Gd6NiTe2 [P-62m], temperature: 300
functional: Boltzmann equation in PET-OMat, on a structure that the potential relaxed and DFT didn't
mean frequency-normalised phonon linewidth at 300 K from MLIP-based Boltzmann transport: 1.64 %
ratio of coherences' conductivity κ_C to total lattice thermal conductivity at 300 K (Boltzmann equation, machine-learned force field): 6.75 %
four-phonon scattering fraction for heat-carrying phonons at 300 K (BTE, MLIP): 6.9 %
phonon mean free path at 50% cumulative lattice thermal conductivity at 300 K (BTE, machine-learning potential): 13.8 nm

HoCd2 [P6/mmm]
functional: r2SCAN
spread of the SC gap Δ(k) over the FS (r2SCAN, incl. any SOC correction): 81 %
r2SCAN London penetration depth λ_L in the clean limit, including any SOC correction: 46 nm
r2SCAN superconducting coherence length in the clean limit, including any spin-orbit correction: 382 nm
r2SCAN λ⟨ω²⟩ with spin-orbit correction where applied: 46 meV²
logarithmic average phonon frequency ω_log in r2SCAN, including any spin-orbit correction: 7.0 meV

Nb2C [P-3m1]
functional: r2SCAN
r2SCAN resistivity of a square wire of width 8 nm at 300 K, including any spin-orbit correction: 51.9 uOhm cm
electron mean free time in the Drude model at 300 K: 21.6 fs
phonon-limited resistivity at 77 K from the Ziman formula (r2SCAN, including any spin-orbit correction): 2.51 uOhm cm
plasma energy ħω_p (r2SCAN): 3.12 eV
temperature coefficient of the phonon-limited resistivity at 300 K (r2SCAN, with any spin-orbit correction): 0.415 % per K
resistivity along the most resistive direction divided by that along the least resistive (r²SCAN, any spin-orbit correction included): 1.19

Sc5Sb4S [I4/m]
functional: r2SCAN
density ρ: 5.17 g cm⁻³
formation energy with respect to competing phases: 44 meV atom⁻¹
cohesive energy: 4.61 eV atom⁻¹
total density of states (TDOS) at E_F: 0.26 per eV per atom

Lu2MnCo2 [Immm]
functional: r2SCAN
formation energy per atom: -0.16 eV atom⁻¹

Bi14WO24 [P1], (110) surface
functional: r2SCAN
specific surface energy: 0.25 J m⁻²

Li2CdGeS4 [Pmn21]
functional: HSE06
theoretical direct gap E_g^dir: 3.46 eV
theoretical SOC-corrected band gap: 3.45 eV
experiment: band gap = 3.1 eV

BaCr2O6 [Cmcm]
functional: r2SCAN+U
bulk elastic modulus: 47 GPa

K2Si2S5 [C2/c], (100) surface
functional: r2SCAN+rVV10
specific surface energy: 0.23 J m⁻²

Mg2Sn2AsP3 [C2]
functional: r2SCAN+rVV10
BTE-calculated LTC along the a axis at 300 K using r2SCAN: 15.72 W m-1 K-1
component of the lattice thermal conductivity tensor along b at 300 K (DFT-r2SCAN, BTE): 12.76 W m-1 K-1
lattice thermal conductivity along the c axis at 300 K (BTE, r2SCAN): 13.90 W m-1 K-1
phonon MFP at 50% of cumulative κ_L at 300 K from the Boltzmann transport equation with r2SCAN: 214.9 nm
Tr(κ_L)/3 of the isotopically pure material at 300 K (BTE, r2SCAN functional): 14.78 W m-1 K-1
4ph scattering rate Γ_4ph normalised by the total rate for heat-carrying modes at 300 K (BTE with r2SCAN force constants): 8.0 %

Hf4AlC3 [P63/mmc]
functional: r2SCAN
bulk elastic modulus: 178 GPa

Hf3ZrO8 [I-42m]
functional: r2SCAN
theoretical band gap: 5.04 eV

Hf4GaC2 [Cmcm], (130) surface
functional: r2SCAN
specific surface energy: 1.94 J m⁻²

ScHf2Ga3 [Imm2]
functional: r2SCAN
modulus of elasticity in shear: 70 GPa
modulus of elasticity in tension: 174 GPa

Hf2Pd [I4/mmm], (110) surface
functional: r2SCAN
E_vac − E_F: 3.92 eV

Sc2SnO5 [Cmcm], temperature: 300, mass of: Sn, mass: 47.9
functional: Boltzmann equation in PET-MAD, on a structure that the potential relaxed and DFT didn't, with Sn's mass set to 47.9
proportion of lattice thermal conductivity due to intermode tunnelling at 300 K (Boltzmann transport, ML interatomic potential, modified mass for one element): 3.83 %
relative contribution of four-phonon processes to the scattering of heat-carrying modes at 300 K, from the Boltzmann transport equation with a machine-learned potential and one element's atomic mass modified: 6.5 %
κ-weighted median phonon MFP at 300 K with mass substitution on one element (Boltzmann transport, ML force field): 77.4 nm
a-axis phonon thermal conductivity κ_ph at T = 300 K (Boltzmann transport, machine-learned force field, one element's mass artificially changed): 17.85 W m-1 K-1
lattice thermal conductivity along the b axis at 300 K from the Boltzmann transport equation using a machine-learning potential with the atomic mass of one element changed: 12.84 W m-1 K-1
c-axis κ_L at 300 K (MLIP, phonon BTE, one element's mass modified): 16.98 W m-1 K-1

ZnAlAsS [I212121], bands: hse06, direction: fastest, kelvin: 300, field: 100, length: 50, height: 0.4
functional: ensemble Monte Carlo (on r2SCAN's valleys corrected by HSE06, with an input set by hand)
remark: with an input chosen by hand
peak electron drift velocity: 1.45 10⁷ cm/s
field required for 90% of maximum electron velocity: 51 kV/cm
electric field at peak electron drift velocity: 72 kV/cm
electron velocity roll-off from the peak field E_p to 2E_p: 22 %
v_drift (electrons, F = 100 kV/cm): 1.34 10⁷ cm/s
electron ⟨E⟩ at 100 kV/cm: 0.334 eV

α-ThNi2P2
functional: r2SCAN
cell volume per atom: 15.8 Å³ per atom

Zr2Mo2C3 [C2/m]
functional: r2SCAN
r2SCAN resistivity of a square wire of width 8 nm at 300 K, including any spin-orbit correction: 49.2 uOhm cm
Drude relaxation time at 300 K (r2SCAN, with any spin-orbit correction): 9.6 fs
phonon-limited resistivity at 77 K from the Ziman formula (r2SCAN, including any spin-orbit correction): 3.26 uOhm cm
r2SCAN plasma energy including any spin-orbit correction: 4.01 eV
temperature coefficient of the phonon-limited resistivity at 300 K (r2SCAN, with any spin-orbit correction): 0.432 % per K
resistivity along the most resistive direction divided by that along the least resistive (r²SCAN, any spin-orbit correction included): 1.52

KTl3Se2 [C2/m]
functional: HSE06
magnetization M: 0.00 μB per atom

Pb4SnTe5 [R-3m]
functional: r2SCANh
magnetization M: 0.00 μB per atom

GdFe4B [P6/mmm], (11-22) surface
functional: r2SCAN
specific surface energy: 2.12 J m⁻²

Cu2In3 [P-3m1]
functional: r2SCAN
cell volume per atom: 19.3 Å³ per atom

Cd5OS4 [I-4m2]
functional: r2SCAN
BTE-calculated LTC along the a axis at 300 K using r2SCAN: 6.94 W m-1 K-1
component of the lattice thermal conductivity tensor along b at 300 K (DFT-r2SCAN, BTE): 6.94 W m-1 K-1
lattice thermal conductivity along the c axis at 300 K (BTE, r2SCAN): 4.38 W m-1 K-1
phonon MFP at 50% of cumulative κ_L at 300 K from the Boltzmann transport equation with r2SCAN: 72.7 nm
Tr(κ_L)/3 of the isotopically pure material at 300 K (BTE, r2SCAN functional): 6.25 W m-1 K-1
4ph scattering rate Γ_4ph normalised by the total rate for heat-carrying modes at 300 K (BTE with r2SCAN force constants): 28.4 %

CaGa4O7 [C2/c]
functional: r2SCAN
bulk elastic modulus: 114 GPa

La4GeP2 [I-42d]
functional: r2SCAN
spectral width of the hyperbolic region: 0.00 eV
C*_ab: 10
lightness L*: 64
CIE a*: 5
yellowness (b*): -8
smallest principal value of ħω_p: 1.88 eV

La(CN2)F [Cmcm]
functional: r2SCAN
formation energy per atom: -1.90 eV atom⁻¹

Pd3Ge4 [R-3m], (10-11) surface
functional: r2SCAN+rVV10
E_vac − E_F: 4.73 eV

HgZnSe2 [P-4m2]
functional: r2SCAN+rVV10
modulus of elasticity in shear: 19 GPa
modulus of elasticity in tension: 51 GPa

Sr3PtZn3 [C2/m], (20-1) surface
functional: r2SCAN
specific surface energy: 0.41 J m⁻²

La2Al2Ge3 [C2/m]
functional: r2SCAN with the coupling to phonons
linear specific heat coefficient γ_el (r2SCAN, incl. any SOC correction): 14.24 mJ/(mol K²)

HfSb [P213], (201) surface
functional: r2SCAN
E_vac − E_F: 4.08 eV